Calculated properties

* adsorbed layer of atomic carbon on NiSi(010) (Ni/Si-terminated, cell axes b < a < c), A = 1.16 nm²: RPBE//rev-vdW-DF2 (remark: not checked against measurements; the surface itself rearranges; at best metastable in rev-vdW-DF2) average formation energy per adsorbed species at 12.1 per square nanometre, relative to CH4 and H2 in the gas phase 2.91 eV, average formation energy per adsorbed species at 13.9 per square nanometre, relative to CH4 and H2 in the gas phase 3.06 eV
* cassiterite (SnO2), Sn-site Ru (Ru_{Sn}): r2SCAN with HSE06 band edges (remark: less sure for a partly filled d or f shell; the host's gap may be too narrow) (2+/+) thermodynamic transition level above the valence band edge 0.43 eV, (2+/+) thermodynamic transition level below the conduction band edge 2.42 eV, (+/0) thermodynamic transition level above the valence band edge 1.71 eV, (+/0) thermodynamic transition level below the conduction band edge 1.14 eV
* asymmetric 46.4° grain boundary (12 -11 5)/(16 -3 -5) (Σ29) in CsCl-type NiAl: RPBE (remark: not checked against measurements) grain boundary energy 1.05 J/m^2
* aqueous cleavage of the In-O bond of In(OH)2(H2O)-OGa(OH)2(H2O) (a cluster model of an oxide of In, Ga, Zn or Sn, such as IGZO or ITO) by oxalic acid, 1 M etchant, 3 more waters treated explicitly, bond from the metal to the incoming group forms first: B3LYP-D4/C-PCM (remark: this method missed its lab check; the metal has fewer neighbors than in many solids, so may react far more easily than its film; the metal may hold too few waters; ωB97M-V's barriers on metals are below measured ones; forms with a further bridge, which can be much lower, were left out) increase in Gibbs energy at 25 °C across the pair of points setting the barrier in ωB97M-V 59.4 kJ mol⁻¹
* gaseous GaCl2Br, name: bromodichlorogallium: ωB97M-V//ωB97X-D3(BJ) Br 4p component of the MO emptied upon vertical ionization 89 %, Cl 3p component of the MO emptied upon vertical ionization 10 %, hole-orbital RMS radius (vertical ionisation) 1.6 angstrom
* gas-phase dissociative ionization e⁻ + Ir(MeCp)(cod) → Ir(MeCp) + cod⁺ + 2 e⁻, cod: 1,5-cyclooctadiene: ωB97M-V//ωB97X-D3(BJ) (remark: not checked against measurements) thermochemical threshold Eth(0 K) 13.75 eV
* the gas-phase dissociative ionization e⁻ + VS2 → VS⁺ + S + 2 e⁻: PBE0-D3(BJ)//ωB97X-D3(BJ) (remark: not checked against measurements) thermochemical threshold Eth(0 K) 11.52 eV
* non-crystalline In–Ga–Zn oxide with [In]:[Ga]:[Zn] = 3:1:1, Ga atom (bonded to 5 O; 3.70 Å from the defect) at interstitial H (charge -1; as H on metal; nearest metals Zn at 1.7 Å, In at 1.9 Å, In at 3.0 Å, In at 3.3 Å and Ga at 3.4 Å): r2SCAN (remark: such values missed their lab check; a learned potential made the glass; usually not the lowest form at this charge) ⁷¹Ga NMR quadrupolar coupling parameter C_Q 13.5 MHz, EFG asymmetry parameter η 0.79
* a-InGaZnO4 (cooling rate 3 K/ps), O atom (bonded to 1 In, 1 Ga and 1 Zn at 1.82 to 2.03 Å), quenched structure 2, no defects: HSE06 on r2SCAN geometries (remark: such values missed their lab check; a learned potential made the glass) ¹⁷O QCC (C_Q) 5.66 MHz
* Hf0.5Zr0.5O2 + 6.25 at.% Ge (cation basis), orthorhombic Pbca, antipolar, on a (001) polar-phase template at +2% epitaxial strain, in its own energetically favored orientation, one Hf15Zr15Ge2O64 quasirandom configuration: r2SCAN+rVV10 average Bader charge per Ge atom 2.46 e, average Bader charge per Hf atom 2.73 e, average Bader charge per Zr atom 2.69 e, average Bader charge per O atom -1.35 e
* D022-TiGa3: r2SCAN (remark: not checked against measurements) electron-phonon coupling strength λ 0.232, λtr (∥ a) 0.258, λtr along the c axis 0.230, ω_log 18.8 meV
* α-Al2O3 in R-3c, Ce on Al's site, charge +1, no free-carrier scattering, 1e20 defects/cm³, averaged over directions: r2SCAN + T-matrix and Boltzmann transport (remark: this method missed its lab check on dopants that give free carriers; the defect's scattering is probably a little low; may not be converged in the phonon mesh) lattice thermal conductivity κL at 300 K including only the force-constant perturbation of the defect 30.5 W/m·K
* gas-phase oxidative addition Mo(CH2CHCH2)Cp(CO) + H2O → MoH(CH2CHCH2)Cp(OH)(CO): r2SCAN-D4//ωB97X-D3(BJ) (remark: the same calculation in ωB97M-V missed its lab check on transition metals' reaction enthalpies) ΔH of reaction at 298 K -56.5 kJ mol⁻¹
* gas-phase electron–GeBrI3 collision process yielding the GeBrI2⁺ fragment ion, a neutral I atom and 2 free electrons: CCSD(T)//ωB97X-D3(BJ) (remark: not checked against measurements) thermochemical threshold Eth(0 K) 10.00 eV
* amorphous Si3N4 surface with 4.3 NH2 nm⁻² and 4.3 NH nm⁻², reaction [C5H7O2]* + Hf(MeCp)2Me(OMe) → Me* + [C5H7O2]Hf(MeCp)2(OMe) (Hf(MeCp)2Me(OMe) = methoxo(methyl)bis(methylcyclopentadienyl)hafnium) at a full inhibitor layer of acetylacetone (enol) (bound by Hacac + NH2* → C5H7O2* + NH3; 3.4 per nm²), less one molecule per cell,, lateral cell area 1.16 nm², under 10 Pa of gas: transition-state theory on r2SCAN+rVV10 (remark: not checked against measurements; a higher saddle may lie on the way; an unconfirmed saddle; its edge-sharing tetrahedra may be unusually reactive; one patch of a glass that a learned potential made; the slab has a lower form; with estimated vibrations) log10 of the net rate per site in s⁻¹ at 150 °C, for this reaction in the absence of competing ones -35.6, log10 of the net rate per site in s⁻¹ at 250 °C, for this reaction in the absence of competing ones -29.8, log10 of the net rate per site in s⁻¹ at 350 °C, for this reaction in the absence of competing ones -25.8
* a single Ir adatom on W(110) under 1.5% of biaxial compression: transition-state theory on r2SCAN+rVV10 (remark: not checked against measurements) hopping rate per path in the easiest direction at 25 °C 6.9e-05 s⁻¹, hopping rate per path in the easiest direction at 100 °C 0.13 s⁻¹, hopping rate per path in the easiest direction at 250 °C 660 s⁻¹, hopping rate per path in the easiest direction at 400 °C 76000 s⁻¹
* non-crystalline In–Ga–Zn oxide with [In]:[Ga]:[Zn] = 1:1:4, In atom (bonded to 6 O; 3.32 Å from the defect) at interstitial H (charge -1; as a hydroxyl; nearest metals Ga at 2.5 Å, In at 2.5 Å, In at 2.6 Å, In at 2.7 Å and Zn at 2.8 Å): HSE06 on r2SCAN geometries (remark: such values missed their lab check, which had only other elements; a learned potential made the glass; it may ionize in a larger cell; metals trap two of the electrons, and in HSE06 such forms are almost never as stable as charge +1; includes a lasting rearrangement of the glass) ¹¹⁵In C_Q 236 MHz
* gas-phase dissociative ionization e⁻ + ZnEt(OSiMe3) → Zn(OSiMe3)⁺ (rearranged) + C2H5 + 2 e⁻: r2SCAN-D4//ωB97X-D3(BJ) (remark: not checked against measurements) thermochemical threshold Eth(0 K) 8.92 eV
* P21/c monoclinic phase of HfO2 with Ti dopants occupying 6.25% of cation sites, on a (111) polar-phase template at +1% epitaxial strain, in its own energetically favored orientation, one Hf30Ti2O64 quasirandom configuration: HSE06 on r2SCAN+rVV10 geometries (remark: not checked against measurements; the monoclinic phase is strongly distorted) highest occupied level relative to that of the polar Pca2_1 film, aligned at the anions -0.16 eV, conduction-band-minimum shift from the polar Pca21 film's value, anion-aligned 0.19 eV
* In-Zn-O in the amorphous phase (In:Zn at. ratio 1:2), Zn atom (neighbours O at 1.91, 1.94 and 1.94 Å; nearest metal In at 2.99 Å; 2.21 Å from the defect) at an O vacancy (charge +1; the missing O was bonded to 2 In and 2 Zn; nearest metals In at 1.7 Å, Zn at 2.2 Å, Zn at 2.5 Å, In at 2.6 Å and Zn at 2.9 Å): LAK on r2SCAN geometries (remark: not checked against measurements; a learned potential made the glass; it may ionize in a larger cell; the isotropic part lacks core polarization; this form is never the stable one in HSE06) ⁶⁷Zn Fermi contact coupling constant 45.2 MHz, ⁶⁷Zn HFC tensor principal value of least magnitude 36.1 MHz, principal ⁶⁷Zn hyperfine coupling constant of intermediate magnitude 40.0 MHz, principal ⁶⁷Zn HFCC (largest in magnitude) 59.5 MHz
* gas-phase reaction SiH2Br2 → SiHBr2 + H: PBE0-D3(BJ) bond strength as the dissociation enthalpy at T = 298 K 353.9 kJ mol⁻¹, entropy of reaction at 298 K and 1 bar 124 J/(mol K)
* an O vacancy near the interface of monoclinic HfO2(001) on amorphous SiO2, 6.2 Å into the amorphous SiO2 from interface 1, at a site bonded to 2 Si: r2SCAN (remark: one site in one model; shallow levels aren't counted; includes a wider rearrangement of the stack) q_stable at EF = E_VBM of monoclinic HfO2 2 e, stable charge state for a Fermi level at the conduction band bottom of monoclinic HfO2 0.00 e
* elementary step Al(CH3CH(CH2)CH3)3Cl* + Ir(CO)3* → Al(CH3CH(CH2)CH3)2Cl* + Ir(CH3CH(CH2)CH3)(CO)3* on the mixed Al/Ir termination of IrAl(110): r2SCAN+rVV10//rev-vdW-DF2 (remark: this method puts whole depositions too far uphill; a bond is so stretched that an adsorbate may be little more than its pieces; an adsorbate has partly split) ΔrE for separately adsorbed species -1.50 eV
* V_S near the a-Al2O3/1L-MoS2 interface, 1.5 Å into the monolayer MoS2 from interface 1, total charge +1, reaction: H in the S vacancy → the vacancy + H on a nearby anion: HISS + transition-state theory with a kT/h prefactor (remark: one path at one site in one model; an end point may not be fully relaxed; not checked against measurements) common logarithm of the forward rate coefficient in s⁻¹, with zero-point correction, at 125 °C -11.0, common logarithm of the forward rate coefficient in s⁻¹, with zero-point correction, at 400 °C -1.0
* perovskite modification of CaZrO3, film orientation (110), biaxial strain -2%, space group Pnma (No. 62), pseudocubic frame with a ≤ b: LDA (remark: the same calculation in PBEsol on the r2SCAN+rVV10 structure missed its lab check) ion-clamped dielectric constant in the a direction 4.74, high-frequency dielectric constant along b 4.74, ε∞ along c 4.61
* interstitial H in amorphous In-Ga oxide (In:Ga = 1:1), charge +1, as a hydroxyl whose O is bonded to Ga at 1.92 Å, In at 2.21 Å, In at 2.52 Å, with the next O 2.47 Å from H: r2SCAN (remark: a learned potential made the glass; this method's wavenumbers just missed their lab check) ω(O-H), harmonic stretch 3699 cm^-1, O–H distance 0.969 angstrom, QB(H) 0.60 e
* CH3C adspecies on the Al termination of Al3Ta(110): optB88-vdW//rev-vdW-DF2 (remark: the same calculation in rev-vdW-DF2 missed its lab check) reaction energy of formation from gaseous CH4 and gaseous H2 1.98 eV
* bare monoclinic HfO2(-111), ligand transfer O* + BF3 → O-BF2* + F*, which hands F to a top Hf atom (originally bonded to 6 O), 1.31 nm² cell: r2SCAN+rVV10 zero-point correction to the adsorption energy before reaction 0.05 eV, reaction ZPE change, ΔZPE_rxn (product minus separated reactants) 0.04 eV
* gaseous CBr3I⁺, doublet, rearranged, cation of: tribromoiodomethane: ωB97X-D3(BJ) (remark: the ion is at best metastable) Hirshfeld charge of the carbon atom -0.04 e, minimum Hirshfeld charge on a single Br atom 0.14 e, maximum Hirshfeld atomic charge q_max(Br) 0.27 e, Hirshfeld charge of the iodine atom 0.50 e, spin population (Hirshfeld) of the carbon atom 0.02, lowest Hirshfeld spin population (Nα − Nβ) on one Br atom 0.00
* a-SiO2 (4.1 OH/nm²), TaCl5 adsorbed, supercell area of 1.45 nm²: transition-state theory on r2SCAN+rVV10 (remark: not checked against measurements; one patch of a glass that a learned potential made; the slab has a lower form) Arrhenius activation energy for molecular desorption (250 °C) 1.13 eV, log10 of the pre-exponential for desorption of the adsorbed molecule without reaction, in s⁻¹, at 250 °C 17.7, log10 k_des (k_des in s⁻¹) for desorption of the intact molecule at 150 °C 4.2, log10 k_des (k_des in s⁻¹) for desorption of the intact molecule at 250 °C 6.8, log10 k_des (k_des in s⁻¹) for desorption of the intact molecule at 350 °C 8.5, log10 k_des (k_des in s⁻¹) for desorption of the intact molecule at 450 °C 9.7
* the aqueous cleavage of the B-N bond of B(OH)2-NHSiH3 (a cluster model of SiBN) by HF with H3O⁺, 3 further explicit waters, etchant at 1 mol/L, its parts already together, associative path: ωB97M-V/SMD//B3LYP-D4 (remark: this method missed its lab check) Gibbs free energy barrier at 25 °C (largest rise from the reactants or any preceding minimum) 33.6 kJ mol⁻¹, log10 of the Eyring rate constant per bond (s⁻¹) at 25 °C and 1 M preassociated etchant 6.9
* TaF2⁺ + OH + 2e⁻ channel in electron ionization of gas-phase TaF2(OH): ωB97M-V//ωB97X-D3(BJ) (remark: not checked against measurements) thermochemical threshold Eth(0 K) 13.68 eV